First-principles data

Formula; Space group; Functional; Result
As1 Au1 Ca2; Fm-3m; r²SCAN; lowest optical-branch frequency at the BZ center (negative for an imaginary mode) 67.82 1/cm
Nb1 Pt4 V3; I4/mmm; r²SCAN+rVV10; V/N 14.4 Å³/atom